Computed values

Si, doped with 10^19.82 cm⁻³ B, grown at 1200 °C was studied in HSE (25% exact exchange in Si, 33% in Ge), where its acceptor ionization energy EA equals 0.0283 eV.